{"compound": "monoclinic zirconium(IV) oxide", "system": "Sc_Zr-Nb_Zr pair, charge +1, spin 1/2, about C1 symmetry, nucleus: Zr with 7 O at 2.04 to 2.27 Å, 2.18 Å from the atom with the most spin", "method": "r2SCAN on HSE06 geometries", "remark": "a lower, rearranged state exists; the isotropic part lacks core polarization; in a test radical the isotropic part was over 25% off the all-electron value", "anisotropic component (A∥ − A_iso)/2 of the ⁹¹Zr hyperfine tensor [MHz]": 0.37}
{"compound": "w-aluminium nitride", "system": "Zr_Al-Sc_Al pair, charge -1, spin 1, about Cs symmetry, nucleus: Zr with 5 N at 2.09 to 2.71 Å, part of the defect and with the most spin", "method": "PBEsol on HSE06 geometries", "remark": "hardly checked against measurements for such a metal; the orbital term is left out, and may be large; the isotropic part lacks core polarization", "anisotropic component (A∥ − A_iso)/2 of the ⁹¹Zr hyperfine tensor [MHz]": -7.07}
{"compound": "ordered Hf0.5Zr0.5O2", "space_group": "Pc", "system": "Sc_Hf-Ga_Hf pair, polar orthorhombic phase, Hf and Zr in alternate (001) planes, charge -1, spin 1/2, about C1 symmetry, nucleus: Zr with 7 O at 2.02 to 2.34 Å, 2.34 Å from the atom with the most spin", "method": "r2SCAN on HSE06 geometries", "remark": "this charge is never the stable one; the isotropic part lacks core polarization; in a test radical the isotropic part was over 25% off the all-electron value", "anisotropic component (A∥ − A_iso)/2 of the ⁹¹Zr hyperfine tensor [MHz]": -0.41}
{"compound": "ZrSiO4", "space_group": "I41/amd", "system": "F on O's site, charge 0, spin 1/2, about Cs symmetry, nucleus: Zr with 7 O at 2.06 to 2.28 Å and 1 F at 2.28 Å, 3.91 Å from the atom with the most spin", "method": "r2SCAN on HSE06 geometries", "remark": "hardly checked against measurements for such a metal; this charge is never the stable one; the orbital term is left out, and may be large; the isotropic part lacks core polarization; in a test radical the isotropic part was over 25% off the all-electron value", "anisotropic component (A∥ − A_iso)/2 of the ⁹¹Zr hyperfine tensor [MHz]": 1.73}
{"compound": "α-quartz silicon(IV) oxide", "system": "Zr_Si-S_O pair, charge +3, spin 1/2, about C1 symmetry, nucleus: Zr with 6 O at 1.88 to 2.63 Å, part of the defect, 3.82 Å from the atom with the most spin", "method": "PBEsol on HSE06 geometries", "remark": "the isotropic part lacks core polarization", "anisotropic component (A∥ − A_iso)/2 of the ⁹¹Zr hyperfine tensor [MHz]": -0.35}
{"compound": "cubic yttrium sesquioxide", "space_group": "Ia-3", "system": "Zr_Y-Zr_Y pair, charge -1, spin 1/2, on the Y site with 6 O at a mean 2.28 Å and the Y site with 6 O at a mean 2.28 Å, about C1 symmetry, nucleus: Zr with 6 O at 2.16 to 2.26 Å, part of the defect and with the most spin", "method": "HSE", "remark": "hardly checked against measurements for such a metal; the orbital term is left out, and may be large; the isotropic part lacks core polarization", "anisotropic component (A∥ − A_iso)/2 of the ⁹¹Zr hyperfine tensor [MHz]": -10.6}